Simulation summary

| Formula | Case | Method | Remark | Chemical shift of the O K absorption edge onset vs. the same atom with the defect absent [eV] | Centre-of-gravity shift of the O K-edge absorption spectrum with respect to the same atom in the defect-free cell [eV] |
|---|---|---|---|---|---|
| amorphous Ga-Zn oxide (Ga:Zn = 5:1) | O atom (neighbours Ga at 1.77 Å (which has 4 O), Ga at 1.78 Å (4 O); 2.84 Å from the defect) at an O vacancy (charge +2; the missing O was bonded to 3 Ga; nearest metals Ga at 2.2 Å, Ga at 2.4 Å, Ga at 2.5 Å, Ga at 2.5 Å and Ga at 2.8 Å) | r2SCAN with half a core hole | such values missed their lab check; a learned potential made the glass; includes a lasting rearrangement of the glass | -1.02 | -0.03 |